Calculated properties

At the optB88-vdW//r²SCAN+rVV10 level, an inhibitor layer of butanethiol (bound by BuSH + OH* → C4H9S* + H2O) on non-crystalline HfO2 with 6.7 surface OH groups per square nanometer (1.19 nm² cell) (remark: r2SCAN+rVV10 missed its lab check on layers' densities and losses; one patch of a glass that a learned potential made) shows a coverage at saturation, defined by site exhaustion or by further molecules gaining over 0.6 eV less than the first of 3.3 molecules per nm².
According to r²SCAN-D4//ωB97X-D3(BJ), the gas-phase dissociative ionization e⁻ + WCl5(NEtMe) → WCl5⁺ + NEtMe + 2 e⁻ (remark: not checked against measurements) has a thermodynamic threshold (T = 0 K) of 10.55 eV.